- CaIrO3-type MgGeO3: r²SCAN+D3(BJ) mean electronic relative permittivity 3.632, long-wavelength refractive index (mean over directions) 1.906 [measured: MgGeO3 (phase not stated): refractive index 1.741 (at 589 nm, least principal value)]
- Au5Cu4 (I4/mmm): GGA-PBEsol (remark: without LO-TO splitting) top optical phonon 181 cm⁻¹